When the bond-breaking step CH3CH2OH* → CH3CHOH* + H* on fluorine-precovered molybdenum (110), 10.7 F nm⁻² (A = 1.12 nm²) is calculated with harmonic transition-state theory on RPBE//rev-vdW-DF2 (remark: the layer has a lower arrangement that the search missed; the barrier may be too high, as the path starts above the reactants' lowest state; the layer rearranges into a higher form than its reference, and a lower one may exist), the decadic logarithm of the forward rate coefficient in s⁻¹ at 200 °C is -2.5, the decadic logarithm of the forward rate coefficient in s⁻¹ at 300 °C is 0.2 and the decadic logarithm of the forward rate coefficient in s⁻¹ at 400 °C is 2.1.
We ran r2SCAN + Landauer transport on the Σ51 (1 1 10)[1-10] symmetric tilt grain boundary in bcc Nb (remark: this method missed its lab check) and found that its RA is 0.539 fΩ m², its ⟨R⟩, average electron reflection probability is 51.0 % and its conductance per area from the Landauer formula is 0.9466 ×10¹⁵ S/m².
When an O atom (bonded to 1 In, 1 Ga and 2 Zn; 2.88 Å from the defect) at interstitial H (charge -1; as a hydroxyl; nearest metals Zn at 2.3 Å, In at 2.6 Å, Zn at 2.9 Å, In at 2.9 Å and Ga at 2.9 Å) in low-density a-InGaZnO4 (ρ = 5.53 g/cm³) is calculated with r2SCAN meta-GGA (remark: not checked against measurements; a learned potential made the glass; metals trap two of the electrons, and in HSE06 such forms are almost never as stable as charge +1; without the cell's charged background, about 0.2 eV higher per unit of positive charge; with the core hole its sign may differ), the initial-state O 1s core-level shift (CLS) from the mean O binding energy in the defect-free film is -0.65 eV and the initial-state O 1s core-level binding energy shift relative to the same atom in the defect-free structure is -0.66 eV.
We ran r2SCAN+rVV10 on the reaction O-H* + Mo(NtBu)2(NMe2)2 → O-Mo(NtBu)(NHtBu)(NMe2)2* (addition across a double bond) on hydroxylated α-cristobalite SiO2(101) with 4.9 single silanols per nm² (surface supercell of 1.63 nm²) (remark: not checked against measurements) and found that its reactant adsorption energy (negative if bound) is -1.20 eV, its E(product) − E(separated reactants) is -1.39 eV and its reaction energy at the most stable site found, from separated reactants to product is -1.59 eV.
We ran HSE06 hybrid DFT on a boron–nitrogen defect pair (B_{Ga}–N_{i}) in wurtzite GaN in P63mc (charge +2, spin 1/2, about Cs symmetry, nucleus: Ga with 4 N at 1.93 to 1.95 Å, 4.98 Å from the atom with the most spin) and found that its nuclear quadrupole coupling constant (NQCC) of gallium-69 is -4.72 MHz, its η is 0.67, its site spin magnetisation (Voronoi-cell integration) is 0.001 electrons and its net p-electron spin within the atom's projector augmented-wave sphere is 0.001 electrons.
We ran ωB97M-V/SMD//B3LYP-D4 with no outer waters on the aqueous conversion of [TaO(NH3)(OH)3(H2O)] (distorted octahedral, singlet) to [Ta(NH3)(OH)5] (octahedral, singlet) (balanced with H2O(l)) (remark: not checked against measurements) and found that its ΔG°(25 °C) is -7.3 kJ mol⁻¹.
When electron-impact dissociative attachment of NbO(OH)2 gas forming Nb(OH)2 and O⁻ is calculated with CCSD(T)//ωB97X-D3(BJ) (remark: not checked against measurements; some of this molecule's thresholds have a large triples correction), the thermodynamic threshold (T = 0 K) is 5.98 eV.
We ran DD-RSH-CAM on niobium-site tin (SnNb) in rhombohedral LiNbO3 in R3c (remark: a charge may not be stable; this method missed its lab check on levels) and found that its spectral width of the emission at T = 300 K (e⁻ capture, initial q = 0) is 0.81 eV.
We ran r2SCAN+rVV10//rev-vdW-DF2 on the reaction Mo(NH)Br* → MoNBr* + H* on Mo/N-terminated β-Mo2N(001) (remark: this method puts whole depositions too far uphill) and found that its ΔE_rxn (species adsorbed separately) is -0.01 eV.
When a Ga atom (bonded to 5 O at 1.88 to 1.98 Å) in amorphous In-Ga oxide (In:Ga = 1:2) (defect-free, quenched sample 2) is calculated with LAK on r2SCAN geometries (remark: such values missed their lab check; a learned potential made the glass), the ⁷¹Ga C_Q is -19.1 MHz.
We ran BEEF-vdW on rev-vdW-DF2 geometries on an ordered monolayer of the amine C6H7N (R-NH2 → RNH2*, R = phenyl) on clean Cu(111) (coverage 3.64 molecules nm⁻², 1 per surface cell) (remark: not checked against measurements) and found that its per-molecule reaction energy ΔEr (from the uncoated surface and gaseous reactant, ΔEr < 0 favorable) is -0.50 eV and its Φ_bare is 4.98 eV.
When polar orthorhombic (Pca21) HfO2 ((101) film at +3% biaxial strain) is calculated with r2SCAN+rVV10 (remark: not checked against measurements), the cell length a is 5.254 angstrom, the b-axis lattice parameter is 5.169 angstrom and the c lattice parameter is 5.056 angstrom.